With EAM (force field), we obtain for Ni<sub>4</sub>Pt<sub>4</sub>PdCo<sub>4</sub> (No. 87) a shear modulus (Hill average) of 54.84 GPa, a Young's modulus (Hill average) of 151.0 GPa, an elastic constant C11 of 248.4 GPa, an elastic constant C12 of 171.0 GPa, an elastic constant C13 of 186.3 GPa and an elastic constant C33 of 247.2 GPa.
Calculations on In<sub>8</sub>P<sub>5</sub>As<sub>2</sub>Sb (No. 38) with GGA-PBEsol yield a shear modulus (Hill average) of 27.94 GPa, a Young's modulus (Hill average) of 72.45 GPa, a Poisson's ratio (Hill average) of 0.296 and a Vickers hardness (empirical estimate) of 4.220 GPa.
With GGA-PBEsol, we obtain for Ag2CdSiTe4 (I-42m) a shear modulus (Hill average) of 15.22 GPa, a Young's modulus (Hill average) of 41.25 GPa, an elastic constant C11 of 60.35 GPa, an elastic constant C12 of 40.71 GPa and an elastic constant C13 of 41.15 GPa.
With MACE-MPA-0+D3(BJ) (machine-learned potential), we obtain for LuS<sub>2</sub> (No. 12) a shear modulus (Hill average) of 32.20 GPa, a Young's modulus (Hill average) of 85.88 GPa, a Poisson's ratio (Hill average) of 0.334, a longitudinal speed of sound in a polycrystal of 4.536 km/s, a transverse speed of sound in a polycrystal of 2.268 km/s and an elastic Debye temperature of 273.9 K.
With GGA-PBEsol, we obtain for ScNa₂SbSe₄ (#10) a shear modulus (Hill average) of 26.17 GPa, a Young's modulus (Hill average) of 65.22 GPa, a Poisson's ratio (Hill average) of 0.246, a longitudinal speed of sound in a polycrystal of 4.119 km/s, a transverse speed of sound in a polycrystal of 2.391 km/s and an elastic Debye temperature of 274.0 K.
Calculations on Al<sub>6</sub>Rh<sub>2</sub>NiCo<sub>2</sub>Ru (No. 25) with MACE-MPA-0 (machine-learned potential) yield a shear modulus (Hill average) of 103.8 GPa, a Young's modulus (Hill average) of 263.5 GPa, a highest zone-centre vibration of the computed cell of 393.4 cm⁻¹, an energy of mixing from RuCo2Ni3Al6 and RuCo2Rh3Al6 in the Pmm2 structure of 6.561 meV/atom, a Poisson's ratio (Hill average) of 0.270 and a longitudinal speed of sound in a polycrystal of 6.847 km/s.
With MACE-MPA-0 (machine-learned potential), we obtain for Pb<sub>8</sub>Ru (No. 189) a shear modulus (Hill average) of 8.62 GPa, a Young's modulus (Hill average) of 24.14 GPa, an elastic constant C11 of 50.67 GPa, an elastic constant C12 of 35.93 GPa, an elastic constant C13 of 34.76 GPa and an elastic constant C33 of 48.32 GPa.
With PET-OMat-S (machine-learned potential), we obtain for Sc3Pt2In (P4/mmm) a shear modulus (Hill average) of 40.42 GPa, a Young's modulus (Hill average) of 106.8 GPa, an elastic constant C11 of 155.8 GPa, an elastic constant C12 of 74.71 GPa, an elastic constant C13 of 81.35 GPa and an elastic constant C33 of 117.5 GPa.
With PET-MAD-S 1.6 (machine-learned potential), we obtain for Mo<sub>3</sub>W<sub>2</sub>Nb (No. 65) a shear modulus (Hill average) of 95.11 GPa, a Young's modulus (Hill average) of 244.3 GPa, a Poisson's ratio (Hill average) of 0.285, a longitudinal speed of sound in a polycrystal of 4.963 km/s, a transverse speed of sound in a polycrystal of 2.723 km/s and an elastic Debye temperature of 357.6 K.
Calculations on AlIn<sub>4</sub>PAs<sub>4</sub> (No. 119) with PET-MAD-S 1.6 (machine-learned potential) yield a shear modulus (Hill average) of 28.70 GPa, a Young's modulus (Hill average) of 74.34 GPa, an elastic constant C11 of 104.4 GPa, an elastic constant C12 of 28.22 GPa, an elastic constant C13 of 48.19 GPa and an elastic constant C33 of 85.66 GPa.
With PET-OMat-S (machine-learned potential), we obtain for Ni<sub>2</sub>Pd<sub>2</sub>TiZrHfAs<sub>4</sub> (No. 6) a shear modulus (Hill average) of 56.01 GPa, a Young's modulus (Hill average) of 146.6 GPa, a highest zone-centre vibration of the computed cell of 275.1 cm⁻¹, an energy of mixing from Zr2TiPd2Ni2As4 and Hf2TiPd2Ni2As4 in the Pm structure of 0.020 meV/atom, a Poisson's ratio (Hill average) of 0.309 and a longitudinal speed of sound in a polycrystal of 4.878 km/s.
With PET-OMat-S (machine-learned potential), we obtain for CuPd<sub>6</sub>Ba<sub>2</sub>P (No. 166) a shear modulus (Hill average) of 19.37 GPa, a Young's modulus (Hill average) of 53.81 GPa, an elastic constant C11 of 113.7 GPa, an elastic constant C12 of 64.52 GPa, an elastic constant C13 of 66.07 GPa and an elastic constant C33 of 108.5 GPa.
Calculations on AgYbGe (No. 189) with r²SCAN yield a shear modulus (Hill average) of 36.41 GPa, a Young's modulus (Hill average) of 94.16 GPa, an elastic constant C11 of 113.3 GPa, an elastic constant C12 of 48.81 GPa, an elastic constant C13 of 62.39 GPa and an elastic constant C33 of 109.0 GPa. As measured, it has a C11 of 61.8 GPa (hexagonal, single crystal, 4.2 K, zero field, ultrasonic phase comparison) and a C33 of 39.7 GPa (hexagonal, single crystal, 4.2 K, zero field, ultrasonic phase comparison).
With PET-OMat-S (machine-learned potential), we obtain for La<sub>6</sub>SbBi<sub>5</sub> (No. 12) a shear modulus (Hill average) of 23.10 GPa, a Young's modulus (Hill average) of 59.46 GPa, a Poisson's ratio (Hill average) of 0.287, a longitudinal speed of sound in a polycrystal of 3.200 km/s, a transverse speed of sound in a polycrystal of 1.749 km/s and an elastic Debye temperature of 174.8 K.
Calculations on Pd<sub>6</sub>Ca<sub>2</sub>Sb<sub>3</sub> (No. 189) with PET-OMat-S (machine-learned potential) yield a shear modulus (Hill average) of 15.17 GPa, a Young's modulus (Hill average) of 42.72 GPa, an elastic constant C11 of 94.23 GPa, an elastic constant C12 of 78.99 GPa, an elastic constant C13 of 58.50 GPa and an elastic constant C33 of 114.2 GPa.
Calculations on YLiS<sub>2</sub> (No. 166) with HSE yield a shear modulus (Hill average) of 29.99 GPa, a Young's modulus (Hill average) of 75.15 GPa, a Poisson's ratio (Hill average) of 0.253, a longitudinal speed of sound in a polycrystal of 5.258 km/s, a transverse speed of sound in a polycrystal of 3.024 km/s and an elastic Debye temperature of 366.8 K.
Calculations on Ni<sub>2</sub>Co<sub>3</sub>Fe<sub>2</sub> (No. 160) with PET-OMat-S (machine-learned potential) yield a shear modulus (Hill average) of 63.47 GPa, a Young's modulus (Hill average) of 168.3 GPa, an elastic constant C11 of 287.9 GPa, an elastic constant C12 of 122.1 GPa, an elastic constant C13 of 77.46 GPa and an elastic constant C33 of 322.5 GPa.
Calculations on Cu<sub>3</sub>Au (No. 47) with PET-OMat-S (machine-learned potential) yield a shear modulus (Hill average) of 35.93 GPa, a Young's modulus (Hill average) of 99.34 GPa, a Poisson's ratio (Hill average) of 0.383, a longitudinal speed of sound in a polycrystal of 3.967 km/s, a transverse speed of sound in a polycrystal of 1.731 km/s and an elastic Debye temperature of 244.9 K. When Cu3Au (Pm-3m) is measured, the Debye temperature is 284 K. When Cu3Au (fcc, Fm-3m) is measured, the Young's modulus is 114.74 GPa (polycrystal).
Calculations on AlZnFe<sub>2</sub> (No. 119) with PET-OMat-S (machine-learned potential) yield a shear modulus (Hill average) of 49.34 GPa, a Young's modulus (Hill average) of 131.7 GPa, an elastic constant C11 of 162.0 GPa, an elastic constant C12 of 138.1 GPa, an elastic constant C13 of 106.1 GPa and an elastic constant C33 of 174.9 GPa.
Calculations on PdFr<sub>2</sub>Br<sub>6</sub> (No. 225) with GGA-PBEsol yield a shear modulus (Hill average) of 5.86 GPa, a Young's modulus (Hill average) of 14.83 GPa, an elastic constant C11 of 16.34 GPa, an elastic constant C12 of 7.67 GPa and an elastic constant C44 of 7.16 GPa.
Calculations on Ga<sub>2</sub>Al<sub>2</sub>Mn<sub>3</sub>YO<sub>12</sub> (No. 12) with GGA-PBEsol (remark: not the ground state) yield a shear modulus (Hill average) of 115.8 GPa, a Young's modulus (Hill average) of 295.2 GPa, a highest zone-centre vibration of the computed cell of 668.6 cm⁻¹, a largest spin moment on one atom of 3.332 μB, an energy of mixing from YMn3Al4O12 and YMn3Ga4O12 in the Im-3 structure of 3.715 meV/atom and a Poisson's ratio (Hill average) of 0.275.
With SevenNet-0 (machine-learned potential), we obtain for Rh4CoAl5 (P4/mmm) a shear modulus (Hill average) of 47.05 GPa, a Young's modulus (Hill average) of 130.3 GPa, an elastic constant C11 of 234.4 GPa, an elastic constant C12 of 165.8 GPa, an elastic constant C13 of 166.9 GPa and an elastic constant C33 of 222.4 GPa.
Calculations on V2MnPd6 (C2/m) with SevenNet-l3i5 (machine-learned potential) yield a shear modulus (Hill average) of 39.81 GPa, a Young's modulus (Hill average) of 108.7 GPa, a Poisson's ratio (Hill average) of 0.365, a longitudinal speed of sound in a polycrystal of 4.324 km/s, a transverse speed of sound in a polycrystal of 1.992 km/s and an elastic Debye temperature of 273.2 K.
Calculations on BaSrTiSnO6 (F-43m) with AM05+U yield a shear modulus (Hill average) of 100.6 GPa, a Young's modulus (Hill average) of 250.5 GPa, a highest zone-centre vibration of the computed cell of 787.2 cm⁻¹, a Poisson's ratio (Hill average) of 0.245, a longitudinal speed of sound in a polycrystal of 6.955 km/s and a transverse speed of sound in a polycrystal of 4.040 km/s.
Calculations on GaCrVTa<sub>5</sub> (No. 25) with MACE-MPA-0 (machine-learned potential) yield a shear modulus (Hill average) of 59.39 GPa, a Young's modulus (Hill average) of 157.3 GPa, a highest zone-centre vibration of the computed cell of 145.2 cm⁻¹, an energy of mixing from V6CrGa and Ta6CrGa in the Pm-3 structure of 6.352 meV/atom, a Poisson's ratio (Hill average) of 0.325 and a longitudinal speed of sound in a polycrystal of 4.094 km/s.
Calculations on CmCl<sub>3</sub> (No. 176) with r²SCAN yield a shear modulus (Hill average) of 20.93 GPa, a Young's modulus (Hill average) of 53.67 GPa, an elastic constant C11 of 56.35 GPa, an elastic constant C12 of 21.23 GPa, an elastic constant C13 of 39.03 GPa and an elastic constant C33 of 77.74 GPa.
Calculations on Bi3ScO6 (R-3) with SevenNet-0 (machine-learned potential) yield a shear modulus (Hill average) of 29.38 GPa, a Young's modulus (Hill average) of 77.01 GPa, an elastic constant C11 of 111.1 GPa, an elastic constant C12 of 39.04 GPa, an elastic constant C13 of 52.71 GPa and an elastic constant C33 of 98.38 GPa.
Calculations on Ag<sub>3</sub>Rb<sub>2</sub>CsSb<sub>2</sub> (No. 166) with HSE yield a shear modulus (Hill average) of 8.57 GPa, a Young's modulus (Hill average) of 22.04 GPa, an elastic constant C11 of 28.27 GPa, an elastic constant C12 of 9.32 GPa, an elastic constant C13 of 12.04 GPa and an elastic constant C33 of 31.05 GPa.
With EAM (force field), we obtain for CoPt3CuNi3 (C2) a shear modulus (Hill average) of 56.04 GPa, a Young's modulus (Hill average) of 153.7 GPa, a highest zone-centre vibration of the computed cell of 268.2 cm⁻¹, an energy of mixing from CoPt3Ni4 and CoPt3Cu4 in the Imm2 structure of 1.000 meV/atom, a Poisson's ratio (Hill average) of 0.371 and a longitudinal speed of sound in a polycrystal of 4.253 km/s.
Calculations on LuMgNO (No. 123) with GGA-PBEsol yield a shear modulus (Hill average) of 130.1 GPa, a Young's modulus (Hill average) of 309.7 GPa, an elastic constant C11 of 326.0 GPa, an elastic constant C12 of 64.69 GPa, an elastic constant C13 of 88.54 GPa and an elastic constant C33 of 370.9 GPa.
With SevenNet-0 (machine-learned potential), we obtain for AuPd<sub>4</sub> (No. 71) a shear modulus (Hill average) of 41.54 GPa, a Young's modulus (Hill average) of 115.0 GPa, a Poisson's ratio (Hill average) of 0.384, a longitudinal speed of sound in a polycrystal of 4.121 km/s, a transverse speed of sound in a polycrystal of 1.790 km/s and an elastic Debye temperature of 239.2 K.
Calculations on Ba8Mg (I4/mmm) with PET-MAD-S 1.6 (machine-learned potential) yield a shear modulus (Hill average) of 5.92 GPa, a Young's modulus (Hill average) of 14.76 GPa, an elastic constant C11 of 14.10 GPa, an elastic constant C12 of 7.11 GPa, an elastic constant C13 of 7.98 GPa and an elastic constant C33 of 13.15 GPa.